- pristine Ru(0001), bis(ethylcyclopentadienyl)ruthenium adsorbed on a full inhibitor layer of pivalic acid (bound by tBuCOOH → C5H9O2* + ½ H2; 3.8 per nm²), 1.57 nm² of surface per supercell: r²SCAN+rVV10 shortest H···H distance between the molecule and an inhibitor 2.09 Å, precursor Ru height relative to the top of the undisturbed layer (highest heavy atom) 3.1 Å, Q$_{Bader}$(adsorbate) 0.00 e
- bare W(110), bis(cyclopentadienyl)dimethylhafnium adsorbed on a full inhibitor layer of butanethiol (bound by BuSH → C4H9* + S* + ½ H2; 2.7 per nm²), 1.48 nm² cell: r²SCAN+rVV10 shortest H···H distance between the molecule and an inhibitor 1.99 Å, precursor Hf height relative to the top of the undisturbed layer (highest heavy atom) 1.9 Å, Q$_{Bader}$(adsorbate) 0.01 e